Simulation summary

| Formula | System | Method | Remark | Quadrupole coupling constant C_Q of ¹¹⁵In [MHz] |
|---|---|---|---|---|
| amorphous InGaZnO$_4$ | In atom (bonded to 5 O and 1 H; to 6 O without the defect; 2.03 Å from the defect) at an O vacancy holding one H (charge -1; as H on metal; the missing O was bonded to 2 In and 2 Zn; nearest metals Zn at 1.6 Å, Zn at 2.2 Å, In at 2.3 Å, In at 2.6 Å and Zn at 3.1 Å) | HSE06 on r2SCAN geometries | such values missed their lab check, which had only other elements; a learned potential made the glass; it may ionize in a larger cell; metals trap two of the electrons, and in HSE06 such forms are almost never as stable as charge +1; includes a lasting rearrangement of the glass | 262 |